Calculated properties

Formula  Symmetry  Case  Method  Remark  Result
zinc-blende GaP  F-43m  Cd on Ga's site next to interstitial H, charge 0, C3v symmetry, local vibrational mode: the highest of 4, mainly a stretch of P-H  DFT (r2SCAN)  the neighbours' giving way would lower it by roughly 2%  ν_anh(0→1) of the uncoupled mode 2496 cm-1; anharmonic first-overtone frequency 4967 cm-1; anharmonic v = 0 → 1 transition wavenumber on deuteration (H → D) 1794 cm-1; anharmonic H/D frequency ratio 1.391; relative anharmonic shift from the harmonic wavenumber -1.6 %
amorphous SiO2 surface bearing 4.1 OH groups per nm²  -  reaction O-H* + Zr(NMe2)4 → O-Zr(NMe2)3* + HNMe2 (Zr(NMe2)4 = tetrakis(dimethylamido)zirconium) at a full inhibitor layer of (dimethylamino)trimethylsilane (bound by SiMe3(NMe2) + H* → SiC3H9* + C2H7N; 2.8 per nm²), less one molecule per cell,, A = 1.45 nm², P = 10 Pa  transition-state theory on rev-vdW-DF2//r2SCAN+rVV10  not checked against measurements; one patch of a glass that a learned potential made; the slab has a lower form; with estimated vibrations  Arrhenius activation energy for product desorption into the gas phase at 250 °C 0.63 eV; log10 of the first-order rate constant for desorption of the gaseous product in s⁻¹ at 250 °C 11.3